GGA-PBEsol run on Al₂GaNiRh₂Ti₃ (No. 38) finished: density of states within about 0.4 eV of the Fermi level = 0.586 states/eV per atom
GGA-PBEsol run on MgWSe4 (P2/c) finished: density of states within about 0.4 eV of the Fermi level = 0.304 states/eV per atom
GGA-PBEsol run on Al₁₁FeLa (No. 2), neutral La on the Al site (La_Al) (next to 8 Al and 1 Fe), 26-atom cell finished: density of states within about 0.4 eV of the Fermi level = 0.503 states/eV per atom
GGA-PBEsol run on GaLa₅Pd₂ (No. 69), neutral Ga self-interstitial (Gaᵢ), 32-atom cell finished: density of states within about 0.4 eV of the Fermi level = 1.028 states/eV per atom
HSE12 run on Ca3Sc3ZnS8 (R-3m), P substituting for S (6-fold site), 1 in 16 finished: density of states within about 0.4 eV of the Fermi level = 0.141 states/eV per atom
HSE06 hybrid DFT run on Ir₂La₅O₁₂ (No. 12), neutral vacancy on the La sublattice (V_La) (site 3 of 3), 38-atom cell finished: density of states within about 0.4 eV of the Fermi level = 0.203 states/eV per atom
r2SCAN+rVV10 run on Bi₃Se₄ (No. 166), Ga substituting for Bi (Ga_Bi) (site 2 of 2), 1 in 12 finished: density of states within about 0.4 eV of the Fermi level = 0.290 states/eV per atom
r2SCAN meta-GGA run on Ti3NbIr4Co4 (Imm2) finished: density of states within about 0.4 eV of the Fermi level = 0.656 states/eV per atom, energy of mixing from NbIrCo and TiIrCo in the P63/mmc structure = -4.850 meV/atom
r2SCAN meta-GGA run on famatinite-type Cu₃SbSe₄, Mo substituting for Cu (Mo_Cu) (site 1 of 2), 16.7% Mo finished: density of states within about 0.4 eV of the Fermi level = 0.260 states/eV per atom, spin polarisation near the Fermi level = 32.13 %, net spin moment of the cell = 1.035 μB, largest spin moment on one atom = 0.917 μB
GGA-PBEsol run on Cu₂GaZr (No. 194) finished: density of states within about 0.4 eV of the Fermi level = 0.426 states/eV per atom
optB88-vdW run on Al₆Ru (No. 63), Fe substituting for Ru (Fe_Ru), 1 in 4 finished: density of states within about 0.4 eV of the Fermi level = 0.293 states/eV per atom
vdW-DF3-opt2 run on PRuSr (No. 129), neutral Ru self-interstitial (Ruᵢ), 24-atom cell finished: density of states within about 0.4 eV of the Fermi level = 0.538 states/eV per atom
r2SCAN meta-GGA run on C₆Nb₅Ta (No. 155), B substituting for C (B_C) (site 3 of 3), 1 in 12 finished: density of states within about 0.4 eV of the Fermi level = 0.400 states/eV per atom
r2SCAN meta-GGA run on Pd₂ScZn₃ (No. 191), Pt substituting for Pd (Pt_Pd), 16.7% Pt finished: density of states within about 0.4 eV of the Fermi level = 0.523 states/eV per atom
r2SCAN meta-GGA run on CSi₂ (No. 119) finished: density of states within about 0.4 eV of the Fermi level = 0.114 states/eV per atom
MS-PBEl run on IrAgCu6 (P4/mmm), Cd substituting for Ag, 1 in 4 finished: density of states within about 0.4 eV of the Fermi level = 0.582 states/eV per atom